polar orthorhombic HfO2 with Ti substituting for 12.5% of the cations, (111) layer under equibiaxial strain of -2%, one Hf28Ti4O64 special quasi-random cell, domain-wall-free polarization reversal through the tetragonal phase
functional: LDA
remark: the same calculation in r2SCAN+rVV10 missed its lab check; the tetragonal structure is distorted; real films switch at far lower fields
forward intrinsic coercive field (maximum-slope estimate from the switching path): 14.3 MV/cm
backward intrinsic coercive field (maximum-slope estimate from the switching path): 12.3 MV/cm

polar orthorhombic (Pca21) Hf0.5Zr0.5O2 with Zn on 3.12% of the cation sites and compensating vacancies on 1.56% of the O sites, (001) film at -2% biaxial strain, one quasi-random Zr16Hf15ZnO63 cell, uniform polarization reversal with oxygen crossing the cation planes, through Pbcm
functional: PBEsol
remark: the same calculation in r2SCAN+rVV10 missed its lab check; real films switch at far lower fields
forward intrinsic coercive field (maximum-slope estimate from the switching path): 17.9 MV/cm
backward intrinsic coercive field (maximum-slope estimate from the switching path): 18.5 MV/cm

HfO2:Er (Pca2₁, 6.25% cation-site substitution, 1.56% of O sites vacant for charge balance), (111) film, +2% biaxial strain, Hf30Er2O63 SQS cell, homogeneous polarization switching with polar and spacer layers interchanged
functional: r2SCAN
remark: the same calculation in r2SCAN+rVV10 missed its lab check; another path to the same state is lower; real films switch at far lower fields
forward intrinsic coercive field (maximum-slope estimate from the switching path): 12.0 MV/cm
backward intrinsic coercive field (maximum-slope estimate from the switching path): 10.8 MV/cm

polar Pca2₁ HfO2 with cation-site fractions of 6.25% Ca and 12.5% Ta, 0 GPa, one Hf26Ta4Ca2O64 quasirandom supercell, spatially uniform +P to −P switching, cross-plane oxygen motion through Pbcm
functional: PBEsol
remark: the same calculation in r2SCAN+rVV10 missed its lab check; real films switch at far lower fields
forward intrinsic coercive field (maximum-slope estimate from the switching path): 19.3 MV/cm
backward intrinsic coercive field (maximum-slope estimate from the switching path): 22.6 MV/cm

polar Pca2₁ Hf0.5Zr0.5O2 with cation-site fractions of 3.12% Ca and 3.12% W, at zero stress, one Hf15Zr15CaWO64 SQS realization, spatially uniform switching, roles of polar and spacer layers exchanged
functional: PBEsol
remark: the same calculation in r2SCAN+rVV10 missed its lab check; real films switch at far lower fields
forward intrinsic coercive field (maximum-slope estimate from the switching path): 12.0 MV/cm
backward intrinsic coercive field (maximum-slope estimate from the switching path): 10.2 MV/cm

polar orthorhombic (Pca21) HfO2 with Sc on 3.12% of the cation sites and V on 3.12% of the cation sites, stress-free, one quasi-random Hf30ScVO64 cell, uniform polarization reversal with oxygen crossing the cation planes, through Pbcm
functional: LDA
remark: the same calculation in r2SCAN+rVV10 missed its lab check; real films switch at far lower fields
forward intrinsic coercive field (maximum-slope estimate from the switching path): 17.0 MV/cm
backward intrinsic coercive field (maximum-slope estimate from the switching path): 17.2 MV/cm

wurtzite AlN co-doped with In (12.5% of cation sites) and La (12.5% of cation sites), fully relaxed, one Al36In6La6N48 SQS, uniform switching through the layered hexagonal (P6_3/mmc) structure
functional: PBEsol
remark: the same calculation in r2SCAN+rVV10 missed its lab check; real films switch at far lower fields
forward intrinsic coercive field (maximum-slope estimate from the switching path): 28.2 MV/cm
backward intrinsic coercive field (maximum-slope estimate from the switching path): 27.5 MV/cm

polar Pca2₁ ZrO2 with cation-site fractions of 6.25% La and 3.12% W, no applied stress, one quasirandom Zr29La2WO64 supercell, single-domain homogeneous reversal by way of the T phase (P4_2/nmc)
functional: LDA
remark: the same calculation in r2SCAN+rVV10 missed its lab check; real films switch at far lower fields
forward intrinsic coercive field (maximum-slope estimate from the switching path): 7.6 MV/cm
backward intrinsic coercive field (maximum-slope estimate from the switching path): 8.5 MV/cm

wurtzite ZnS containing 25 at.% magnesium relative to total cations, fully relaxed, one Zn36Mg12S48 SQS, uniform switching through the layered hexagonal (P6_3/mmc) structure
functional: r2SCAN+rVV10
remark: this method missed its lab check; real films switch at far lower fields
forward intrinsic coercive field (maximum-slope estimate from the switching path): 32.6 MV/cm
backward intrinsic coercive field (maximum-slope estimate from the switching path): 32.5 MV/cm

wurtzite AlN co-doped with Mg (8.33% of cation sites) and Si (8.33% of cation sites), (0001)-oriented film at 0% epitaxial strain, biaxial, one Al40Mg4Si4N48 special quasirandom structure, uniform switching through the hexagonal layered (h-BN-type) phase
functional: PBEsol
remark: the same calculation in r2SCAN+rVV10 missed its lab check; real films switch at far lower fields
forward intrinsic coercive field (maximum-slope estimate from the switching path): 35.5 MV/cm
backward intrinsic coercive field (maximum-slope estimate from the switching path): 35.4 MV/cm

Hf0.5Zr0.5O2:Sr (Pca2₁, 6.25% cation-site substitution, 3.12% of O sites vacant for charge balance), (001) film, -2% biaxial strain, Hf15Zr15Sr2O62 SQS cell, homogeneous polarization switching with polar and spacer layers interchanged
functional: PBEsol
remark: the same calculation in r2SCAN+rVV10 missed its lab check; real films switch at far lower fields
forward intrinsic coercive field (maximum-slope estimate from the switching path): 7.0 MV/cm
backward intrinsic coercive field (maximum-slope estimate from the switching path): 1.5 MV/cm

Hf0.5Zr0.5O2:Sr (Pca2₁, 3.12% cation-site substitution, 1.56% of O sites vacant for charge balance), ε = +2% (biaxial), (001) film, Zr16Hf15SrO63 SQS supercell, uniform P reversal, oxygen moving across the cation planes via a Pbcm structure
functional: r2SCAN
remark: the same calculation in r2SCAN+rVV10 missed its lab check; real films switch at far lower fields
forward intrinsic coercive field (maximum-slope estimate from the switching path): 17.0 MV/cm
backward intrinsic coercive field (maximum-slope estimate from the switching path): 17.0 MV/cm

polar Pca2₁ ZrO2 with cation-site fractions of 6.25% La and 6.25% Ta, ε = 0% (biaxial), (001) film, Zr28La2Ta2O64 SQS supercell, uniform P reversal, oxygen moving across the cation planes via a Pbcm structure
functional: r2SCAN
remark: the same calculation in r2SCAN+rVV10 missed its lab check; real films switch at far lower fields
forward intrinsic coercive field (maximum-slope estimate from the switching path): 14.5 MV/cm
backward intrinsic coercive field (maximum-slope estimate from the switching path): 14.2 MV/cm

polar orthorhombic ZrO2 with Sn substituting for 6.25% of the cations, (001) layer under equibiaxial strain of +2%, one Zr30Sn2O64 special quasi-random cell, domain-wall-free polarization reversal through the tetragonal phase
functional: LDA
remark: the same calculation in r2SCAN+rVV10 missed its lab check; the tetragonal structure is no minimum here, so the path may pass by others; real films switch at far lower fields
forward intrinsic coercive field (maximum-slope estimate from the switching path): 8.9 MV/cm
backward intrinsic coercive field (maximum-slope estimate from the switching path): 9.1 MV/cm

polar Pca2₁ HfO2 with cation-site fractions of 3.12% Y and 3.12% P, 0 GPa, one Hf30YPO64 quasirandom supercell, spatially uniform +P to −P switching, cross-plane oxygen motion through Pbcm
functional: r2SCAN+rVV10
remark: this method missed its lab check; real films switch at far lower fields
forward intrinsic coercive field (maximum-slope estimate from the switching path): 35.1 MV/cm
backward intrinsic coercive field (maximum-slope estimate from the switching path): 40.1 MV/cm

polar Pca2₁ ZrO2 with cation-site fractions of 6.25% Ba and 12.5% Nb, at zero stress, one Zr26Nb4Ba2O64 SQS realization, spatially uniform switching, roles of polar and spacer layers exchanged
functional: PBEsol
remark: the same calculation in r2SCAN+rVV10 missed its lab check; real films switch at far lower fields
forward intrinsic coercive field (maximum-slope estimate from the switching path): 9.6 MV/cm
backward intrinsic coercive field (maximum-slope estimate from the switching path): 8.3 MV/cm

wurtzite ZnO containing 25 at.% beryllium relative to total cations, (0001)-oriented film at +3% epitaxial strain, biaxial, one Zn36Be12O48 special quasirandom structure, uniform switching through the hexagonal layered (h-BN-type) phase
functional: PBEsol
remark: the same calculation in r2SCAN+rVV10 missed its lab check; real films switch at far lower fields
forward intrinsic coercive field (maximum-slope estimate from the switching path): 22.2 MV/cm
backward intrinsic coercive field (maximum-slope estimate from the switching path): 23.7 MV/cm

Hf0.5Zr0.5O2:Ba (Pca2₁, 3.12% cation-site substitution, 1.56% of O sites vacant for charge balance), (111) film, +3% biaxial strain, Zr16Hf15BaO63 SQS cell, homogeneous polarization switching with polar and spacer layers interchanged
functional: r2SCAN
remark: the same calculation in r2SCAN+rVV10 missed its lab check; real films switch at far lower fields
forward intrinsic coercive field (maximum-slope estimate from the switching path): 6.5 MV/cm
backward intrinsic coercive field (maximum-slope estimate from the switching path): 6.9 MV/cm

polar orthorhombic (Pca21) ZrO2 with Lu on 6.25% of the cation sites and compensating vacancies on 1.56% of the O sites, (111) film at +2% biaxial strain, one quasi-random Zr30Lu2O63 cell, uniform polarization reversal with the polar and spacer layers swapping roles
functional: LDA
remark: the same calculation in r2SCAN+rVV10 missed its lab check; real films switch at far lower fields
forward intrinsic coercive field (maximum-slope estimate from the switching path): 5.1 MV/cm
backward intrinsic coercive field (maximum-slope estimate from the switching path): 4.5 MV/cm

polar orthorhombic (Pca21) Hf0.5Zr0.5O2 with Sc on 6.25% of the cation sites and W on 3.12% of the cation sites, stress-free, one quasi-random Zr15Hf14Sc2WO64 cell, uniform polarization reversal with the polar and spacer layers swapping roles
functional: r2SCAN
remark: the same calculation in r2SCAN+rVV10 missed its lab check; another path to the same state is lower; real films switch at far lower fields
forward intrinsic coercive field (maximum-slope estimate from the switching path): 14.3 MV/cm
backward intrinsic coercive field (maximum-slope estimate from the switching path): 11.1 MV/cm

Hf0.5Zr0.5O2:Ca (Pca2₁, 6.25% cation-site substitution, 3.12% of O sites vacant for charge balance), (111) film, 0% biaxial strain, Hf15Zr15Ca2O62 SQS cell, homogeneous polarization switching with polar and spacer layers interchanged
functional: r2SCAN+rVV10
remark: this method missed its lab check; real films switch at far lower fields
forward intrinsic coercive field (maximum-slope estimate from the switching path): 7.9 MV/cm
backward intrinsic coercive field (maximum-slope estimate from the switching path): 3.9 MV/cm

wurtzite AlN co-doped with B (8.33% of cation sites) and Gd (8.33% of cation sites), fully relaxed, one Al40B4Gd4N48 SQS, uniform switching through the layered hexagonal (P6_3/mmc) structure
functional: PBEsol
remark: the same calculation in r2SCAN+rVV10 missed its lab check; real films switch at far lower fields
forward intrinsic coercive field (maximum-slope estimate from the switching path): 27.1 MV/cm
backward intrinsic coercive field (maximum-slope estimate from the switching path): 30.3 MV/cm

Sr-substituted polar orthorhombic Hf0.5Zr0.5O2 with Sr on 3.12% of cation sites, having compensating vacancies on 1.56% and uncompensated vacancies on 1.56% of its O sites, no applied stress, one quasirandom Zr16Hf15SrO62 supercell, single-domain homogeneous reversal by way of the T phase (P4_2/nmc)
functional: r2SCAN
remark: the same calculation in r2SCAN+rVV10 missed its lab check; real films switch at far lower fields
forward intrinsic coercive field (maximum-slope estimate from the switching path): 9.9 MV/cm
backward intrinsic coercive field (maximum-slope estimate from the switching path): 7.4 MV/cm

ferroelectric orthorhombic (Pca2_1) ZrO2 with 1.56% uncompensated oxygen vacancies (per O site), film normal (111), -2% biaxial strain, Zr32O63 supercell, collective polarization reversal by polar-spacer layer role swap
functional: LDA
remark: the same calculation in r2SCAN+rVV10 missed its lab check; real films switch at far lower fields
forward intrinsic coercive field (maximum-slope estimate from the switching path): 9.2 MV/cm
backward intrinsic coercive field (maximum-slope estimate from the switching path): 9.6 MV/cm